{"compound": "intermetallic ScAl₂", "space_group": "P6/mmm, hexagonal", "system": "(112̄0)-oriented surface, 8.9 Å slab", "method": "HSE06", "work function [eV]": 4.2}
{"compound": "TiMoAlC (titanium molybdenum aluminum carbide)", "space_group": "P6₃mc, hexagonal", "system": "(112̄0)-oriented surface, 6.0 Å slab", "method": "r2SCAN", "work function [eV]": 3.7}
{"compound": "intermetallic Sc₂CuGa₃", "space_group": "P3m1, trigonal", "system": "(112̄0)-oriented surface, 6.3 Å slab", "method": "HISS", "work function [eV]": 4.2}
{"compound": "intermetallic WRu₅Al₄", "space_group": "P4/mmm, tetragonal", "system": "(101)-oriented surface, 11.7 Å slab", "method": "r²SCAN+SOC", "work function [eV]": 4.0}
{"compound": "intermetallic ScIrGa", "space_group": "Pnma, orthorhombic", "system": "(100)-oriented surface, 12.6 Å slab", "method": "HSE06", "work function [eV]": 3.1}
{"compound": "intermetallic RuCuAl₂", "space_group": "Fm3̄m, cubic", "system": "(110)-oriented surface, 8.4 Å slab", "method": "rev-vdW-DF2", "work function [eV]": 4.9}
{"compound": "intermetallic Pt₄Ni₃Sn", "space_group": "I4/mmm, tetragonal", "system": "(100)-oriented surface, 5.8 Å slab", "method": "PBEsol", "work function [eV]": 5.1}
{"compound": "Hf₂S₅Te₃Zr₂", "system": "point defect Cl_S (site 3 of 5) in a sheet, substituted fraction x = 1/15", "method": "r2SCAN", "work function [eV]": 5.0}